HSE06+rVV10 on r²SCAN+rVV10 geometries predicts that isolated Ta atom on substrate-free 1H-MoSe2 single layer with two side-by-side through-thickness Se divacancies (remark: not checked against measurements; leaving the opening costs more; at its deepest site the atom has taken the place of one Mo, which it pushed off) has a trans-sheet penetration energy barrier measured from the deepest adsorption or binding site of 0.89 eV. rev-vdW-DF2 on r²SCAN+rVV10 geometries gives one Zn atom on substrate-free monolayer 1H-MoTe2 with one vacant Mo site (remark: not checked against measurements) a trans-sheet penetration energy barrier measured from the deepest adsorption or binding site of 1.52 eV. HSE06+rVV10 on r²SCAN+rVV10 geometries predicts that lone zirconium atom on a free-standing one-layer 1T-PtS2 membrane with one missing S atom in the top face (remark: not checked against measurements; assumes that the spin changes freely; at its deepest site the atom has taken the place of one Pt, which it pushed off; a lower state that displaces an atom of the sheet isn't counted) has a trans-sheet penetration energy barrier measured from the deepest adsorption or binding site of 3.32 eV. HSE06+rVV10 on r²SCAN+rVV10 geometries gives isolated Pd atom on substrate-free 1H-MoSe2 single layer with two side-by-side through-thickness Se divacancies (remark: not checked against measurements; leaving the opening costs more) a trans-sheet penetration energy barrier measured from the deepest adsorption or binding site of 0.14 eV. RPBE on r²SCAN+rVV10 geometries predicts that one Ti atom on free-standing pristine monolayer 1H-MoS2, at 6% biaxial tension (remark: not checked against measurements; may not be converged; the highest hop lies on one face, not in the crossing) has a trans-sheet penetration energy barrier measured from the deepest adsorption or binding site of 1.04 eV. r²SCAN+rVV10 gives one Y atom on substrate-free monolayer 1H-MoTe2 with one vacant Mo site (remark: not checked against measurements; leaving the opening costs more) a trans-sheet penetration energy barrier measured from the deepest adsorption or binding site of 4.64 eV. RPBE on r²SCAN+rVV10 geometries gives single Zr atom on freestanding InSe monolayer with one Se vacancy in the top Se layer (remark: not checked against measurements; leaving the opening costs more) a trans-sheet penetration energy barrier measured from the deepest adsorption or binding site of 1.65 eV.